Computed values

LDA on r2SCAN+rVV10 geometries gives a substrate-free HfO2 film 6 cation layers thick, cut parallel to the (-111) plane of the monoclinic P21/c crystal (with 2 H2O taken up on each face, doped with 1 Si for Hf per 44 Å² cell, dopants in the middle layers) (remark: not checked against measurements; sensitive to the arrangement of H) a magnitude of the dopant-induced change in the vacuum potential step across the slab of 0.05 eV.
DD-r2SCAN + one-dimensional multiphonon theory with HSE06 coupling gives phosphorus incorporated on the carbon sublattice complexed with phosphorus incorporated on the silicon sublattice in 4H-silicon carbide (hk configuration, C(h) and Si(k) sites, total magnetic moment 0 μ_B for q = +2 and 1 μ_B for q = +1) (remark: one charge is never the lowest (negative U); the pair isn't bound at some charges; from an extrapolated curve; near or past the s-wave limit, so it only shows fast capture; such values missed their lab check badly, and real capture can be far faster) an electron capture cross-section σ_n at 300 K via direct multiphonon emission, defect charge q = +2 before capture of 1.2e-13 cm².
PBEsol on r2SCAN geometries gives calcium incorporated on the copper sublattice in copper dialuminide (I4/mcm) (chemical potentials bounded by the elemental phases or spontaneous vacancy formation, competing compounds not considered) (remark: not checked against measurements) a solution energy of Ca under Cu-rich conditions, relative to bulk Ca of 3.08 eV and a solution energy of Ca under Al-rich conditions, relative to bulk Ca of 2.56 eV.
RPBE on rescaled r2SCAN geometries predicts that O bound to the V vacancy in divanadium nitride (P-31m) (O coordination: 5 V + 2 N) (remark: not checked against measurements) has a ZPE-uncorrected E_bind(O_i–vacancy) with attraction taken as positive of 1.07 eV and an O–vacancy binding energy (relative to interstitial O, positive for attraction, with r2SCAN ZPE correction) of 1.06 eV.
r2SCAN ΔSCF on r2SCAN+rVV10 geometries predicts that a Si atom (bonded to 3 H and N; one of 2 alike) of intact adsorbed trisilylamine on surface-hydroxylated anatase TiO2(001) (4.7 OH_t/nm²) (0.78 nm⁻² coverage) (remark: its lab check passed, but had no case like this; the real surface's full reconstruction is left out) has a binding energy E_b of the silicon 2p3/2 level with respect to the vacuum level of the surface without adsorbates (calibrated to one measured line) of 106.46 eV.
rev-vdW-DF2 gives Br substituting for one Mo atom at a depth of 1.2 Å in Si-terminated hexagonal MoSi2(10-11) (Br does not stay on-site when relaxed) (remark: this method missed its lab check on pure metals; metastable, as the impurity lies lower away from the site; reference state: a host atom moved far off its site) a segregation energy relative to the equivalent site 4.6 Å below the surface (negative if this site is favored) of -4.70 eV.
LAK on r2SCAN geometries predicts that an O atom (bonded to 3 Ga; 3.85 Å from the defect) at an O vacancy holding two H (charge +2; as one H on metal and a hydroxyl; the missing O was bonded to 3 Ga; nearest metals Ga at 1.8 Å, Ga at 1.9 Å, Ga at 2.3 Å, Ga at 3.0 Å and Ga at 3.7 Å) in Ga2O3 with an amorphous structure (remark: such values missed their lab check; a learned potential made the glass) has a C_Q (e²qQ/h) of ¹⁷O of 4.42 MHz.
DFT-r2SCAN gives beryllium incorporated on the gallium sublattice complexed with a gallium antisite on the arsenic site in gallium arsenide (charge -1, C3v symmetry, local vibrational mode: the 2nd highest of 2) (remark: may lie within the host's longitudinal optical band) a fractional contribution of the defect's beryllium atom to the kinetic energy of the mode of 0.84, a KE(As)/KE(mode) for As at 2.21 Å from defect Be (maximum over 3 such atoms) of 0.02, a proportion of the vibrational mode's kinetic energy carried by an As neighbour 2.21 Å away from the Be of the defect (2nd greatest share of 3 such neighbours) of 0.02, a fractional contribution to the mode's kinetic energy from the 3rd largest contributor of 3 arsenic atoms 2.21 Å from the defect's beryllium of 0.02 and an angle between ⟨111⟩ and the displacement of the defect Be atom of 0 degrees.
RPBE//r2SCAN+rVV10 gives the reaction Cd* + F* + SiH4(g) → CdH* + SiH3F(g) at a top Cd atom (originally bonded to 7 F) on CdF2(111) (1.50 nm² cell) (remark: not checked against measurements; a state may be metastable) a ΔE_rxn for the ligand-uptake step of 0.13 eV.
harmonic transition-state theory on RPBE//rev-vdW-DF2 gives Al(CH3)2Cl* → Al(CH3)Cl* + CH3* on Al-terminated Al3Ti(110) with 3.6 N(CH3)2 nm⁻² preadsorbed (supercell area of 1.4 nm²) (remark: the layer rearranges into a higher form than its reference, and a lower one may exist; no saddle, as the path falls straight to the products; may be too fast, as any rise to the separated fragments isn't counted) a base-10 logarithm of the reaction probability per incident gas molecule at 300 °C, if not blocked by the layer of -18.1.
optB88-vdW on rev-vdW-DF2 geometries predicts that an ordered monolayer of the carboxylic acid C7H6O2 (R-COOH → RCOO* + ½ H2, R = phenyl) on clean NiAl(110) (3.46 × 10¹⁴ molecules/cm², 2 per cell) (remark: not checked against measurements; noisy by about 0.05 eV) has a work function Φ of the uncoated substrate of 4.88 eV.
PBEsol ΔSCF on r2SCAN+rVV10 geometries predicts that an Al atom (bonded to 3 Cl, and to Ge of the surface) of intact adsorbed AlCl3 on clean Ge(100)-p(2×2) with buckled dimers (0.78 nm⁻² coverage) (remark: its lab check passed, but had no case like this; its calibration, in a metal, may not carry over) has a binding energy E_b of the aluminum 2p3/2 level with respect to the vacuum level of the surface without adsorbates (calibrated to one measured line) of 78.87 eV.